When CsTlCl₃ (Fm-3m, no. 225) (uniaxial [110] strain of +2%, laterally clamped) is calculated with DFT-PBEsol, the mean electron mass is 0.26 electron masses.

When HfVN₂ (P3m1, no. 156) is calculated with MACE-MPA-0 (machine-learned potential), the volume is 10.3 Å³ per atom.

We ran DFT-PBE on VNbO₄ (Pmmm, no. 47) ((001) in-plane biaxial strain of +1.5%, no out-of-plane cell relaxation) and found that its net moment is 0.29 μB per atom.

We ran PET-OMAD-S (machine-learned potential) on K₅TeCl₃ (P-62m, no. 189) and found that its energy of formation is -1.44 eV per atom.

We ran DFT-PBE on Rb₂Sn₂Cl₃I₃ (Pmmm, no. 47) and found that its energy of formation is -1.21 eV per atom.

We ran r2SCAN+rVV10 on Ba₂LaAg₃O₇ (Pmmm, no. 47) and found that its density of states within about 0.4 eV of the Fermi level is 0.187 states/eV per atom.

When SnZnGe₂N₄ (Cm, no. 8) is calculated with vdW-DF (remark: doubtful: it includes the strain energy of another functional's geometry), the energy of formation is 0.18 eV per atom.

We ran DFT (LDA) on Zr₃Mo₃Si₂ (R32, no. 155) ((0001) biaxial strain, ε = +2%) and found that its density of states within about 0.2 eV of the Fermi level is 1.017 states/eV per atom.